Calculated properties

A C atom (bonded to 2 H, N and C) of intact adsorbed AlH3(NEtMe2) on α-cristobalite SiO2(101) with 4.9 single silanols per nm² (coverage 0.61 per nm²) was studied in r2SCAN ΔSCF on r2SCAN+rVV10 geometries (remark: not checked against measurements), where its core-level C 1s binding-energy shift (relative to C bonded to 2 H, N and C in gaseous AlH3(NEtMe2)) equals -0.42 eV, its initial-state part of the C 1s shift (relative to C bonded to 2 H, N and C in gaseous AlH3(NEtMe2)) equals 0.19 eV and its final-state (screening) part of the C 1s shift (relative to C bonded to 2 H, N and C in gaseous AlH3(NEtMe2)) equals -0.61 eV.